| crystal | system | method | remark | result |
|---|---|---|---|---|
| NiF₂(110) | reaction Ni* + TMEDA(g) → Ni(TMEDA)* (TMEDA = tetramethylethylenediamine) at a top Ni atom (originally bonded to 5 F), lateral cell area of 1.20 nm² | rev-vdW-DF2//r2SCAN+rVV10 | not checked against measurements | reaction energy of the ligand's uptake -2.82 eV |
| reaction of SiH(CH₃)₃ with CH₃CH₂OH to form Si(CH₃)₃(OCH₂CH₃) and H₂ in the gas phase | - | transition-state theory with Eckart tunneling on CCSD(T)//ωB97X-D3(BJ) | the same calculation in ωB97M-V missed its lab check on rates | log10 of the rate constant in cm³ molecule⁻¹ s⁻¹ (100 °C, high-pressure limit) -34.8; log10 of the rate constant in cm³ molecule⁻¹ s⁻¹ (200 °C, high-pressure limit) -30.6; log10 of the rate constant in cm³ molecule⁻¹ s⁻¹ (300 °C, high-pressure limit) -27.8; log10 of the rate constant in cm³ molecule⁻¹ s⁻¹ (400 °C, high-pressure limit) -25.8 |
| the aqueous oxidation of the In-As bond of In(OH)2(H2O)-AsH2 (a cluster model of InAs) by H2O2 with H3O⁺ | 3 further explicit waters, etchant at 1 mol/L, its parts already together, multistep oxidation | ωB97M-V/SMD//B3LYP-D4 | this method missed its lab check; the vibrations don't confirm a saddle; includes the metal's uptake of water; the metal may hold too few waters | electronic energy of the third transition state relative to the separated reactants (In-As breaks) -375.4 kJ/mol |
| amorphous indium gallium zinc oxide with an atomic ratio of In:Ga:Zn = 2:3:1 | O atom (bonded to 1 Ga and 3 Zn; 3.33 Å from the defect) at an O vacancy with one H 2.5 Å away (charge -1; as H on metal; the missing O was bonded to 2 Ga and 1 Zn; the metals nearest to the vacant site are Ga at 1.4 Å, Zn at 1.6 Å, Ga at 2.9 Å, Ga at 3.4 Å and Zn at 3.4 Å) | HSE06 on r2SCAN geometries | such values missed their lab check; a learned potential made the glass; metals trap two of the electrons, and in HSE06 such forms are almost never as stable as charge +1 | quadrupole coupling C_Q of ¹⁷O 2.39 MHz |